Calculated properties

With r²SCAN, we obtain for Sr2Pd15Bi2 [R-3m] a (ρλ)_max (worst transport axis) of 24.1 ×10⁻¹⁶ Ω m². With r²SCAN, we obtain for Nb5Al4 [P63/mcm] a (ρλ)_max (worst transport axis) of 24.0 ×10⁻¹⁶ Ω m². With r²SCAN, we obtain for SrSn4 [Imma] a (ρλ)_max (worst transport axis) of 29.2 ×10⁻¹⁶ Ω m². Calculations on MnPd5Cu6 [Immm] with r²SCAN yield a (ρλ)_max (worst transport axis) of 14.6 ×10⁻¹⁶ Ω m².